First-principles data

## PtBa5 (space group Cm)
r2SCAN results
Fermi-level density of states g(EF) in the presence of SOC: 0.77 per eV per atom

## Bi8Pd4Ca3 (space group Pbam)
r²SCAN+rVV10 results
Fermi-level density of states g(EF) in the presence of SOC: 0.39 per eV per atom

## La4Ir3Ga16 (space group P4/mmm)
r2SCAN results
Fermi-level density of states g(EF) in the presence of SOC: 0.16 per eV per atom

## SnAgCu (space group F-43m)
r2SCAN results
Fermi-level density of states g(EF) in the presence of SOC: 0.34 per eV per atom

## PtIrZrSc (space group F-43m)
r2SCAN results
Fermi-level density of states g(EF) in the presence of SOC: 0.69 per eV per atom
cohesive energy including spin-orbit coupling: 6.32 eV/atom

## AlFe8Ta2Ti (space group P3m1)
r2SCAN results
Fermi-level density of states g(EF) in the presence of SOC: 0.64 per eV per atom
cohesive energy including spin-orbit coupling: 5.15 eV/atom

## Ga2Pt3Y (space group P63/mmc)
r2SCAN results
Fermi-level density of states g(EF) in the presence of SOC: 0.33 per eV per atom

## Pt6Sr2BAs (space group I4mm)
r2SCAN results
Fermi-level density of states g(EF) in the presence of SOC: 0.17 per eV per atom

## Pt3ZrSi2 (space group C2/m)
r2SCAN results
Fermi-level density of states g(EF) in the presence of SOC: 0.28 per eV per atom
cohesive energy including spin-orbit coupling: 5.96 eV/atom

## SnCoTi (space group Pnma)
r2SCAN results
Fermi-level density of states g(EF) in the presence of SOC: 0.48 per eV per atom

## GaIr2CaAs (space group P4/nmm)
r2SCAN results
Fermi-level density of states g(EF) in the presence of SOC: 0.36 per eV per atom

## AlNb2Hf (space group P21/m)
r2SCAN results
Fermi-level density of states g(EF) in the presence of SOC: 0.79 per eV per atom
cohesive energy including spin-orbit coupling: 5.80 eV/atom

## Sn2Ba2Sb2As (space group C2/m)
r²SCAN+rVV10 results
Fermi-level density of states g(EF) in the presence of SOC: 0.29 per eV per atom

## ordered Hf0.25Zr0.75 (space group P63/mmc)
r2SCAN results
Fermi-level density of states g(EF) in the presence of SOC: 0.71 per eV per atom
cohesive energy including spin-orbit coupling: 5.69 eV/atom

## PtLa7Cl12 (space group R-3)
r²SCAN+rVV10 results
Fermi-level density of states g(EF) in the presence of SOC: 0.29 per eV per atom
cohesive energy including spin-orbit coupling: 4.87 eV/atom

## Sr2Pt6AlP (space group R-3m)
r2SCAN results
Fermi-level density of states g(EF) in the presence of SOC: 0.40 per eV per atom

## La4GeBiN (space group Cmcm)
r²SCAN+rVV10 results
Fermi-level density of states g(EF) in the presence of SOC: 0.51 per eV per atom

## Pt9Rh2Co (space group P4/mmm)
r2SCAN results
Fermi-level density of states g(EF) in the presence of SOC: 1.27 per eV per atom
cohesive energy including spin-orbit coupling: 5.18 eV/atom

## TiAm2O3 (space group Immm)
r²SCAN+U results
Fermi-level density of states g(EF) in the presence of SOC: 0.45 per eV per atom

## Ni4IrPt4 (space group I4/mmm)
r2SCAN results
Fermi-level density of states g(EF) in the presence of SOC: 0.96 per eV per atom
cohesive energy including spin-orbit coupling: 5.08 eV/atom

## Sn2CuMgBa (space group I-4m2)
r2SCAN results
Fermi-level density of states g(EF) in the presence of SOC: 0.27 per eV per atom

## SrCoSn2 (space group Cmcm)
r2SCAN results
Fermi-level density of states g(EF) in the presence of SOC: 0.41 per eV per atom

## GaCoU (space group P-62m)
r2SCAN results
Fermi-level density of states g(EF) in the presence of SOC: 0.69 per eV per atom

## RhW3Nb4 (space group Pmmm)
r2SCAN results
Fermi-level density of states g(EF) in the presence of SOC: 0.61 per eV per atom
cohesive energy including spin-orbit coupling: 6.80 eV/atom